| compound | symmetry | case | theory | remark | result |
|---|---|---|---|---|---|
| monoclinic ordered CdSe₀.₄Te₀.₆ | Cm, no. 8 | Sb on the Te site (site 1 of 3), 1 in 9 | PBE | - | unit-cell parameter a 7.853 Å; b 4.537 Å; c 18.83 Å; average distance from the dopant site to its 4 nearest neighbors 2.781 Å; per-atom volume change ΔV/V0 -0.145 % |
| trigonal ordered Ge₀.₇₅Sn₀.₂₅ | P3m1, no. 156 | Mn on the Ge site (next to 1 Ge and 3 Sn), 1 in 27 | PBEsol | - | unit-cell parameter a 4.117 Å; c 6.949 Å; average distance from the dopant site to its 4 nearest neighbors 2.521 Å; per-atom volume change ΔV/V0 -0.646 % |
| RuVF6Cl2 | Fm-3m | Fe substituting for Ru, 1 in 4 | PBE | doubtful: the cells may be in different spin or electronic states, so their differences needn't come from the stated change | unit-cell parameter a 8.059 Å; average distance from the dopant site to its 6 nearest neighbors 2.216 Å; per-atom volume change ΔV/V0 1.727 % |
| tetragonal ZrCuSiAs | P4/nmm, no. 129 | Ni on the Si site, 12.5% Ni | r2SCAN | - | unit-cell parameter a 3.652 Å; c 9.641 Å; average distance from the dopant site to its 8 nearest neighbors 2.672 Å; per-atom volume change ΔV/V0 -0.697 % |
| TaSe2 | P63/mmc | Cl substituting for Se, 1 in 16 | PBE+D3(BJ) | - | unit-cell parameter a 3.411 Å; c 12.70 Å; average distance from the dopant site to its 3 nearest neighbors 2.590 Å; per-atom volume change ΔV/V0 -0.455 % |
| chalcopyrite silver indium sulfide | - | Pb on the Ag site, 1 in 8 | r2SCAN | - | unit-cell parameter a 5.972 Å; c 11.42 Å; average distance from the dopant site to its 4 nearest neighbors 2.833 Å; per-atom volume change ΔV/V0 3.502 % |
| trigonal lead germanide (PbGe₇) | P3m1, no. 156 | - | PBE | - | unit-cell parameter a 4.167 Å; c 13.87 Å |
| rhombohedral ordered In₀.₅GaAl₀.₅O₃ | R3, no. 146 | Sn on the Ga site (site 2 of 2), 1 in 8 | PBE | - | unit-cell parameter a 5.179 Å; c 13.92 Å; average distance from the dopant site to its 6 nearest neighbors 2.117 Å; per-atom volume change ΔV/V0 3.131 % |
| tetragonal hafnium niobium carbide (HfNbC₂) | P4/mmm, no. 123 | - | r2SCAN | - | unit-cell parameter a 3.220 Å; c 4.548 Å |
| orthorhombic PtSi | Pnma | Al substituting for Si, 6.25% Al | PBEsol | - | unit-cell parameter a 5.567 Å; b 3.613 Å; c 5.931 Å; average distance from the dopant site to its 8 nearest neighbors 2.634 Å; per-atom volume change ΔV/V0 0.111 % |
| monoclinic ordered In₀.₄Ga₀.₄Al₀.₂As | Cm, no. 8 | - | PBEsol | - | unit-cell parameter a 7.151 Å; b 4.128 Å; c 17.05 Å |
| Nb3Mo3N4 | P4mm | - | PBEsol | - | unit-cell parameter a 3.021 Å; c 12.48 Å |